DFT results

Formula  Space group  Case  Functional  Remark  Result
TiVGe(100) surface  Pnma  9.9-Å-thick slab  DFT (PBEsol)  -  theoretical energy band gap 0.00 eV
Zr2O(11-20) surface  P-3m1  8.2-Å-thick slab  HSE12  -  vacuum work function 2.76 eV
YTaN2O(010) surface  Pmc21  6.1-Å-thick slab  HISS+SOC  doubtful: it includes the strain energy of another functional's geometry  E_surf 0.84 J m⁻²
Ba2AuCu(010) surface  Amm2  6.8-Å-thick slab  HSE06 hybrid DFT  doubtful  mean density of states in a window of roughly ±0.2 eV centred on EF 0.699 states/eV per atom
ordered Cs0.75Rb0.25AuO  Imm2  -  MACE-MPA-0 (machine-learned potential)  -  atomic volume 27.8 A^3/atom
Rb3NiO2  P41212  neutral Rb vacancy (4-fold site), 24-atom cell, from the pure elements  HSE06 hybrid DFT  doubtful: it includes the strain energy of another functional's geometry  energy of formation 0.70 eV
Rb3LaCl6  R-3  Hf_{La} defect, 1 out of 4  HSE06 hybrid DFT  doubtful: it includes the strain energy of another functional's geometry  substitution energy 3.44 eV
Mg2Pd3Sn2(11-20) surface  R3m  6.7-Å-thick slab  r2SCAN meta-GGA  -  avg. NN distance rNN 2.682 Å; film thickness t from the outermost nuclear positions 4.775 Å; separation of the closest pair of atoms 2.565 Å
SrRuPF(100) surface  P4/nmm  14.0-Å-thick slab  r2SCAN meta-GGA  -  mean density of states in a window of roughly ±0.2 eV centred on EF 0.242 states/eV per atom
Ca2Mg2Cu(11-20) surface  R-3m  10.4-Å-thick slab  BLYP  -  vacuum work function 2.89 eV
lithium orthoniobate  Pmn21  -  r2SCAN+D3(BJ)-ATM  -  heat of formation -2.63 eV atom⁻¹
Be6NiZn  R-3m  -  TM  -  mean density of states in a window of roughly ±0.4 eV centred on EF 0.203 states/eV per atom